Relaxed structures from a DFT study of Al on Hf's site next to Al on Zr's site in HfZrO4 (Pc); polar orthorhombic phase, Hf and Zr in alternate (001) planes

They can include metastable forms, forms that only their symmetry keeps from distorting, and reference structures, such as a clean host or a free molecule. Many lattices were held, and may come from another functional. Learned potentials proposed many of the starting structures, and made any amorphous part.

A supercell with the defect (2 Al, 23 Hf, 96 O and 23 Zr atoms, charge -1, net moment 1 μB), relaxed in HSE06:
144
Lattice="-5.2731 -10.1022 5.0861 -5.25 5.0511 -10.1482 5.2808 -5.0511 -10.1641" pbc="T T T"
Zr -0.13 -1.084 -17.857
O -1.507 0.26 -16.709
O -1.419 -4.857 -16.488
O -0.731 -2.151 -15.984
Hf 0.161 -3.827 -15.252
Hf -2.443 -1.11 -15.326
Hf -2.443 -6.222 -15.217
Al -4.755 -9.008 -15.014
O -1.188 0.179 -14.053
O -3.793 -5.228 -13.965
O -1.173 -4.859 -13.973
O -3.807 -0.186 -13.974
O 0.706 -2.85 -13.465
O -1.929 -2.171 -13.453
O -4.521 -7.958 -13.426
O -1.892 -7.222 -13.447
O -4.562 -2.89 -13.433
Zr -0.14 -6.209 -12.681
Zr -2.767 -3.86 -12.687
Zr 2.478 -3.883 -12.735
Zr -0.157 -1.182 -12.712
Zr -2.799 1.186 -12.704
Zr -2.709 -8.885 -12.647
Zr -5.424 -6.357 -12.636
O 3.669 -5.054 -11.629
O -1.422 0.171 -11.452
O -4.047 -10.271 -11.406
O -1.398 -9.938 -11.383
O -4.06 -5.243 -11.403
O 1.149 -5.205 -11.365
O -1.44 -4.881 -11.408
O -4.047 -0.173 -11.413
O -3.358 -7.882 -10.879
O -0.747 -7.279 -10.916
O -3.357 -2.844 -10.891
O 2.011 -2.846 -10.921
O -5.992 -2.224 -10.868
O -0.678 -2.208 -10.883
O -3.344 2.209 -10.898
O -5.968 -7.229 -10.794
Hf -5.074 -8.922 -10.159
Hf 0.21 -8.899 -10.163
Hf -2.437 -1.185 -10.167
Hf -2.449 -11.286 -10.142
Hf -2.434 -6.227 -10.137
Hf 2.85 -6.144 -10.122
Hf -5.087 -3.9 -10.146
Hf 0.254 -3.851 -10.076
Hf -5.081 1.187 -10.149
O 4.426 -5.021 -9.249
O -3.807 -10.278 -8.88
O -1.164 -9.912 -8.864
O -3.793 -5.221 -8.875
O -6.443 -4.878 -8.859
O -1.111 -4.909 -8.885
O -3.806 -0.185 -8.89
O -6.442 0.172 -8.88
O -1.18 0.164 -8.921
O 1.657 -5.037 -8.819
O 0.746 -7.86 -8.404
O 3.378 -7.23 -8.371
O -4.557 -2.867 -8.358
O -1.908 -2.211 -8.392
O -4.529 2.225 -8.395
O -1.889 -12.29 -8.349
O -4.543 -7.936 -8.342
O -1.917 -7.255 -8.347
O -7.186 -7.235 -8.328
O 0.76 -2.826 -8.319
O -7.208 -2.184 -8.316
Zr -0.125 -11.281 -7.658
Zr -2.767 -8.946 -7.567
Zr 2.498 -8.875 -7.614
Zr -5.414 -6.249 -7.604
Zr -0.123 -6.237 -7.573
Zr -2.785 -3.857 -7.595
Zr -5.42 -1.199 -7.6
Zr -0.157 -1.184 -7.611
Zr -2.799 1.195 -7.626
Zr -8.093 -3.869 -7.542
Al 2.317 -3.739 -7.462
O -1.432 0.183 -6.371
O -4.081 -10.28 -6.325
O 1.19 -10.3 -6.331
O -1.425 -10.109 -6.281
O -9.381 -5.173 -6.252
O -4.059 -5.236 -6.314
O 1.18 -5.187 -6.33
O -6.701 -4.877 -6.304
O -1.44 -4.889 -6.325
O -4.079 -0.151 -6.338
O -0.75 -2.208 -5.852
O -3.341 -7.921 -5.793
O 1.879 -7.882 -5.835
O -5.974 -7.258 -5.8
O -0.742 -7.316 -5.835
O 1.907 -2.851 -5.828
O -3.38 -2.829 -5.839
O -6.013 -2.214 -5.803
O -3.358 2.207 -5.801
O -0.596 -12.641 -5.737
O -8.687 -2.845 -5.718
Hf -5.086 -8.93 -5.079
Hf -7.707 -6.24 -5.053
Hf -2.453 -6.234 -5.059
Hf 0.168 -3.849 -5.06
Hf -2.457 -1.164 -5.089
Hf 0.177 -8.962 -5.042
Hf -5.076 -3.869 -5.047
Hf -2.478 -11.365 -4.905
O -1.193 0.181 -3.88
O -3.814 -10.278 -3.795
O -1.17 -10.027 -3.777
O -8.933 -5.165 -3.776
O -3.781 -5.213 -3.789
O -6.384 -4.886 -3.779
O -1.167 -4.913 -3.81
O -3.842 -0.186 -3.815
O -1.907 -2.223 -3.377
O -4.546 -7.924 -3.28
O -1.908 -7.279 -3.299
O -7.163 -7.247 -3.274
O -4.55 -2.85 -3.275
O 0.713 -2.85 -3.303
O -1.966 -12.422 -3.17
Zr -2.775 -8.92 -2.502
Zr -5.389 -6.247 -2.514
Zr -0.145 -6.25 -2.529
Zr -2.762 -3.822 -2.502
Zr -0.179 -1.149 -2.492
O -1.431 -4.915 -1.257
O -4.07 -10.28 -1.238
O -1.449 -9.937 -1.227
O -4.052 -5.223 -1.232
O -0.759 -2.289 -0.815
O -3.368 -7.886 -0.746
O -5.998 -7.256 -0.714
O -3.37 -2.82 -0.735
Hf -2.481 -11.296 0.028
Hf -5.096 -8.924 0.004
Hf -2.458 -6.235 0.023
O -3.831 -10.267 1.303
O -3.833 -5.209 1.286
O -4.553 -7.895 1.767
